Calculated properties

| formula | space group | method | result |
|---|---|---|---|
| CaAgTl | #187 | DFT-r2SCAN | interband ε2 (0.5 eV) 28; interband ε2 (0.75 eV) 12; interband ε2 (1 eV) 19; interband ε2 (1.25 eV) 13; interband ε2 (1.5 eV) 28; interband ε2 (2 eV) 14 |
| MgZrAu | #194 | DFT-r2SCAN | interband ε2 (3 eV) 15; interband ε2 (5 eV) 5.6 |
| La$_{3}$CoBi | #221 | r²SCAN+rVV10 | interband ε2 (3 eV) 16; interband ε2 (5 eV) 8.0 |
| NbMoNi$_{6}$ | #25 | DFT-r2SCAN | interband ε2 (3 eV) 27; interband ε2 (5 eV) 8.9 |
| Sc$_{3}$MgIr$_{2}$ | #123 | DFT-r2SCAN | interband ε2 (3 eV) 11; interband ε2 (5 eV) 14 |
| NiAs-type IrSb | - | DFT-r2SCAN | interband ε2 (3 eV) 8.0; interband ε2 (5 eV) 15 |
| LaCu$_{3}$Mn$_{4}$O$_{12}$ | #204 | r²SCAN+U | interband ε2 (3 eV) 6.2; interband ε2 (5 eV) 6.1 |
| Y$_{3}$MgPd$_{12}$ | #123 | DFT-r2SCAN | interband ε2 (3 eV) 19; interband ε2 (5 eV) 8.5 |